Sr6Rh in Pnma by r2SCAN+D3 -> bulk modulus 14 GPa
rhombohedral Mg2HfTiO6 in R3 by r2SCAN+U -> bulk modulus 172 GPa
rhombohedral Ag2Mg2O3 in R-3m by r2SCAN -> bulk modulus 142 GPa
Rh5In4Al in P2/m by r2SCAN -> bulk modulus 176 GPa
Co3Ni2 in P4132 by r2SCAN -> bulk modulus 208 GPa
orthorhombic FeNiSi in Pnma by r2SCAN -> bulk modulus 183 GPa
rhombohedral ScGeTe3 in R-3 by r2SCAN+D4 -> bulk modulus 24 GPa
tetragonal Cu4WO5 in I-4 by r2SCAN+U+rVV10 -> bulk modulus 35 GPa
monoclinic MgAl2Te4 in Pc by r2SCAN+rVV10 -> bulk modulus 30 GPa
double perovskite Ca2ScOsO6 by r2SCAN -> bulk modulus 172 GPa
Cu3Mg16O19 in P1 by r2SCAN+U -> bulk modulus 168 GPa
monoclinic CsCa8Ga9Ta2Si6TeO42 in C2 by PBEsol -> bulk modulus 97 GPa